{"compound": "Ga1 Nb1 O4", "space_group": "No. 12", "method": "PBEsol", "formation energy from the elements [eV per atom]": -2.45}
{"compound": "HfTiN2S", "space_group": "I4mm", "method": "PBEsol", "remark": "doubtful", "static ε_r": 34.1}